Calculated properties

Task: estimate the HSE06 hybrid DFT result for monoclinic Cs4H2BrCl (space group P2/m).
Answer: calculated minimum direct band gap 4.12 eV and calculated Eg (with SOC) 4.07 eV

Q: What does r2SCAN meta-GGA give for KCuHfSe2S (space group Cmcm)?
A: The calculated minimum direct band gap is 0.78 eV and the calculated Eg (with SOC) is 0.75 eV.